monoclinic Zr4Hf2B3C [C2, no. 5] | HSE06 | volume 16 Å³/atom
hexagonal InPdTi4C2 [P-6m2, no. 187] | r2SCAN | resistivity from phonons at 300 K (in the basal plane) 46.44 μΩ cm | resistivity from phonons at 300 K (along c) 157.5 μΩ cm | electron-phonon coupling constant λ 0.925 | electrons' mean free path at 300 K 3.459 nm
In4N2PSb [P3m1], -3% biaxial strain in the (0001) plane | GAM | lowest optical phonon at the zone centre (negative if imaginary) 31.17 cm⁻¹
1T-HfS2 [P-3m1], +0.5% biaxial strain in the (0001) plane | LDA | lowest optical phonon at the zone centre (negative if imaginary) 154.8 cm⁻¹
tetragonal Sn8Au2PdNi [I4/mmm, no. 139] | PBEsol | energy of formation -0.2 eV/atom
HfSiO4 [I41/a], on the lattice of HfGeO4 | HSEsol+SOC | calculated smallest direct gap 6.446 eV
trigonal GaInPSb [P3m1, no. 156] | r2SCAN | lowest optical phonon at the zone centre (negative if imaginary) 41.11 cm⁻¹ | mean lattice thermal conductivity at 300 K 8.877 W/(m K) | lattice thermal conductivity across the c axis at 300 K 9.337 W/(m K) | mean lattice thermal conductivity at 300 K with a single isotope of each element 8.930 W/(m K)
tetragonal Al4Sr [I4/mmm, no. 139], on the lattice of SrMg4 | HSE12 | calculated band gap 0.0 eV
rhombohedral Mg2GaGe [R3m, no. 160] | r2SCAN+SOC | volume 21 Å³/atom
monoclinic AlGa2ScO6 [C2/m, no. 12] | r2SCAN | hole mass (harmonic mean over directions) 1.196 m_e
Ta3NbAs4 [C2] | PBEsol | bulk modulus 188 GPa
trigonal Mn2SrSb2 [P-3m1, no. 164] | PBEsol (remark: not the ground state) | net moment 1.3 μB/atom
Y2Lu2O [P4/mmm] | BEEF-vdW | volume 24 Å³/atom
Mg3Cu2 [P-3m1] | SCAN | energy of formation -0.1 eV/atom
hexagonal LiSrAs [P6_3/mmc, no. 194] | HSE06 | calculated smallest direct gap 1.936 eV | hole mass (harmonic mean over directions) 0.263 m_e | shear modulus (Hill average) 35.95 GPa | Young's modulus (Hill average) 84.21 GPa | elastic constant C11 99.80 GPa | elastic constant C12 18.10 GPa
tetragonal Al3BN2P2 [P-4m2, no. 115], +2.4% biaxial strain in the (001) plane | GW (G₀W₀@PBE) | calculated smallest direct gap 1.619 eV
rhombohedral InVO2 [R-3m, no. 166] | PBEsol | volume 13 Å³/atom
tetragonal AlNb2Hf [P4/mmm, no. 123] | PET-OMAD-S (machine-learned potential) | energy of formation -0.1 eV/atom
hexagonal TiP [P-6m2, no. 187] | r2SCAN | density of states within about 0.2 eV of the Fermi level 0.322 states/eV per atom | mean Fermi velocity 3.772 10⁵ m/s | spin polarisation near the Fermi level 15.97 % | largest spin moment on one atom 0.629 μB
orthorhombic PdNiV4 [Cmmm, no. 65], +1.5% biaxial strain in the (001) plane | HSE06 | volume 13 Å³/atom
monoclinic Pt2Ge2TeS [P2_1, no. 4] | evGW@r2SCAN | calculated band gap 0.9 eV
orthorhombic Li5NBr2 [Immm, no. 71], at 12 GPa | r2SCAN | lowest optical phonon at the zone centre (negative if imaginary) 106.1 cm⁻¹ | mean electronic relative permittivity 3.845 | long-wavelength refractive index (mean over directions) 1.961
monoclinic Ge2PtSe2S4 [Cm, no. 8] | rVV10 | energy of formation -0.3 eV/atom
Hf3TiIr4 [Imm2] | r2SCAN | density 16.75 g/cm³ | mean distance to the nearest neighbour 2.713 Å | lattice constant a 6.052 Å | lattice constant b 7.026 Å | lattice constant c 6.304 Å | mean distance from Ti to its 14 nearest neighbours 2.990 Å